Calculated properties

1. Mo(OH)Cl₄* dissociation to MoOCl₄* + H* at the (111) surface of molybdenum: RPBE//rev-vdW-DF2 (remark: only an estimate, as no saddle converged; a reactant or product has no intact minimum; further bonds break past the saddle) activation energy from the adsorbed reactant 1.30 eV
2. decomposition of chemisorbed or physisorbed SiH₃F to surface-bound SiH₂F and H on Si/Ti-terminated Ti₅Si₃(0001): r2SCAN+rVV10//rev-vdW-DF2 (remark: the same calculation in rev-vdW-DF2 missed its lab check; run without spin, with rev-vdW-DF2's change with spin added; the program warned about an electronic state; the saddle has no imaginary mode on a rigid slab; the barrier may be too low, as DFT didn't follow the whole path; it probably has a faster way to split; the saddle is mainly another motion than the bond's breaking) activation energy from the adsorbed reactant 0.56 eV
3. CH₂NH₂* dissociation to CHNH₂* + H* at the (0001) surface of cobalt: optB88-vdW//rev-vdW-DF2 (remark: the same calculation in rev-vdW-DF2 missed its lab check) activation energy from the adsorbed reactant 0.58 eV
4. the reaction SiH2OC(CH3)(CHC(CH3)(O))* → acac* + SiH2* on Si-terminated PtSi(011) (axes b < a < c), acac: acetylacetonate: r2SCAN+rVV10//rev-vdW-DF2 (remark: the same calculation in rev-vdW-DF2 missed its lab check; a much lower path may exist) activation energy from the adsorbed reactant 1.30 eV
5. dissociation of adsorbed SiF₂N(CH₃)₂ into adsorbed N(CH₃)₂ and SiF₂ on the Si-terminated TaSi₂(101̄2) surface: optB88-vdW//rev-vdW-DF2 (remark: the same calculation in rev-vdW-DF2 missed its lab check) activation energy from the adsorbed reactant 0.77 eV
6. dissociation of adsorbed SiClF into SiCl* and F* on Si-terminated t-WSi₂(112) (tetragonal): r2SCAN+rVV10//rev-vdW-DF2 (remark: the same calculation in rev-vdW-DF2 missed its lab check) activation energy from the adsorbed reactant 0.87 eV
7. CH₂OH* dissociation to HCHO* + H* at the (110) surface of tungsten: optB88-vdW//rev-vdW-DF2 (remark: the same calculation in rev-vdW-DF2 missed its lab check) activation energy from the adsorbed reactant 0.58 eV
8. the reaction NbCp(CO)4* → Nb(CO)4* + (Cp)* on Si-terminated NbSi2(10-12): r2SCAN+rVV10//rev-vdW-DF2 (remark: the same calculation in rev-vdW-DF2 missed its lab check; the barrier may be far too high, as the path may not begin at the reactant's lowest pose) activation energy from the adsorbed reactant 1.23 eV, TS energy vs. gas-phase reactant -0.51 eV
9. dissociation of adsorbed Ta(CH₃)₃Cl₂ into adsorbed Ta(CH₃)₂Cl₂ and CH₃ on the Al-terminated Al₃Ta(110) surface: rev-vdW-DF2 (remark: this method missed its lab check; an adsorbed state has a lower form, perhaps behind a barrier; DFT didn't follow the whole path) activation energy from the adsorbed reactant 0.34 eV
10. reaction AlH3(N(CH3)3)* → AlH2(N(CH3)3)* + H* on Al/Ni-terminated NiAl(110) precovered with 6.4 Cl per nm², 0.94 nm² cell: optB88-vdW//rev-vdW-DF2 (remark: the same calculation in rev-vdW-DF2 missed its lab check on clean surfaces' barriers; the layer rearranges into a higher form than its reference, and a lower one may exist; the search may have missed a lower arrangement of the layer) activation energy from the adsorbed reactant 0.32 eV, TS energy vs. gas-phase reactant -2.36 eV, transition-state energy relative to that on the clean surface, both referenced to the gas phase -0.64 eV
11. the reaction Si2H6* → 2 SiH3* on Rh(111) precovered with 9.9 Si per nm², 1.01 nm² cell: r2SCAN+rVV10//rev-vdW-DF2 (remark: the same calculation in rev-vdW-DF2 missed its lab check on clean surfaces' barriers; the slab's lower magnetic state isn't used) activation energy from the adsorbed reactant 0.40 eV, reverse activation energy relative to the separately adsorbed products 2.02 eV, TS energy vs. gas-phase reactant 0.00 eV
12. CCH₂CH₂CH(O)CHC* dissociation to CCH₂CHCH(O)CHC* + H* at the (0001) surface of ruthenium: RPBE//rev-vdW-DF2 activation energy from the adsorbed reactant 1.15 eV
13. CH₂(a) → CH(a) + H(a) on the Si-terminated (111) face of TiSi₂, Strukturbericht C54: optB88-vdW//rev-vdW-DF2 (remark: the same calculation in rev-vdW-DF2 missed its lab check) activation energy from the adsorbed reactant 0.68 eV
14. bond cleavage in Mo(NH)Cl* yielding Mo(NH)* and Cl* on the Mo/N-terminated (001) facet of β-phase Mo₂N: r2SCAN+rVV10//rev-vdW-DF2 (remark: the same calculation in rev-vdW-DF2 missed its lab check; the top lies below the separated reactants or products) activation energy from the adsorbed reactant 0.94 eV
15. the reaction CN* → C* + N* on Mo/Si-terminated tetragonal MoSi2(110): RPBE//rev-vdW-DF2 activation energy from the adsorbed reactant 1.46 eV
16. reaction Ti(CH3)2Cp2* → Ti(CH3)2(Cp)* + (Cp)* on Al-terminated Al3Ti(110): rev-vdW-DF2 (remark: this method missed its lab check; it probably has a faster way to split; only an estimate, as no saddle converged) activation energy from the adsorbed reactant 1.95 eV, TS energy vs. gas-phase reactant 1.30 eV
17. reaction TaCl* → Ta* + Cl* on N-terminated ε-TaN(10-11): r2SCAN+rVV10//rev-vdW-DF2 (remark: the same calculation in rev-vdW-DF2 missed its lab check) activation energy from the adsorbed reactant 0.79 eV
18. CH₃CH₂I* dissociation to C₂H₅* + I* at the (111) surface of nickel: RPBE//rev-vdW-DF2 (remark: only an estimate, as no saddle converged) activation energy from the adsorbed reactant 0.75 eV, TS energy vs. gas-phase reactant 0.60 eV
19. reaction CO* → C* + O* on Si-terminated CoSi2(111) precovered with 3.6 CO per nm², 1.12 nm² cell: rev-vdW-DF2 (remark: this method missed its lab check on clean surfaces' barriers) activation energy from the adsorbed reactant 2.19 eV, reverse activation energy relative to the separately adsorbed products 0.57 eV, TS energy vs. gas-phase reactant 1.28 eV, transition-state energy relative to that on the clean surface, both referenced to the gas phase 0.66 eV
20. reaction RuCp2* → Ru(cyclo[CCHCHCHCH])(Cp)* + H* on Al-terminated RuAl(100) precovered with 5.0 C2H5 per nm², 1.61 nm² cell: optB88-vdW//rev-vdW-DF2 (remark: the same calculation in rev-vdW-DF2 missed its lab check on clean surfaces' barriers) activation energy from the adsorbed reactant 2.11 eV, TS energy vs. gas-phase reactant 1.46 eV, transition-state energy relative to that on the clean surface, both referenced to the gas phase 1.12 eV
21. CH₃N(CH₃)CH₂C(CH₃)(O)O* dissociation to CH₃N(CH₃)CHC(CH₃)(O)O* + H* at the (111) surface of copper: r2SCAN+rVV10//rev-vdW-DF2 (remark: the same calculation in rev-vdW-DF2 missed its lab check) activation energy from the adsorbed reactant 1.07 eV
22. the reaction Al(CH3)3I* → Al(CH3)2I* + CH3* on Al-terminated θ-CuAl2(001): optB88-vdW//rev-vdW-DF2 (remark: the same calculation in rev-vdW-DF2 missed its lab check) activation energy from the adsorbed reactant 0.34 eV
23. decomposition of chemisorbed or physisorbed AlH₂F to surface-bound AlHF and H on Al/Co-terminated CoAl(110): optB88-vdW//rev-vdW-DF2 (remark: the same calculation in rev-vdW-DF2 missed its lab check) activation energy from the adsorbed reactant 0.01 eV, TS energy vs. gas-phase reactant -3.24 eV
24. reaction Al(N(CH3)2)(CH3)* → Al(N(CH3)2)* + CH3* on Al/Sc-terminated Al3Sc(111): r2SCAN+rVV10//rev-vdW-DF2 (remark: the same calculation in rev-vdW-DF2 missed its lab check) activation energy from the adsorbed reactant 1.33 eV
25. the reaction HN(CH3)2* → CH3NHCH2* + H* on Ir(111): optB88-vdW//rev-vdW-DF2 (remark: the same calculation in rev-vdW-DF2 missed its lab check) activation energy from the adsorbed reactant 0.88 eV, TS energy vs. gas-phase reactant -0.70 eV
26. IrH(ads) → Ir(ads) + H(ads) on mixed Al/Ir-terminated IrAl(110): r2SCAN+rVV10//rev-vdW-DF2 (remark: the same calculation in rev-vdW-DF2 missed its lab check) activation energy from the adsorbed reactant 0.01 eV
27. CH₂NH₂_ads → CHNH₂_ads + H_ads step on the Ru/Si-terminated surface of CsCl-type RuSi(110): RPBE//rev-vdW-DF2 activation energy from the adsorbed reactant 0.89 eV
28. decomposition of chemisorbed or physisorbed C₂H₅ to surface-bound C₂H₄ and H on Al/Rh-terminated RhAl(110): rev-vdW-DF2 (remark: this method missed its lab check) activation energy from the adsorbed reactant 0.48 eV
29. reaction C2* → 2 C* on Si-terminated MnP-type RhSi(011) (axes b < a < c): RPBE//rev-vdW-DF2 (remark: the surface itself rearranges) activation energy from the adsorbed reactant 2.70 eV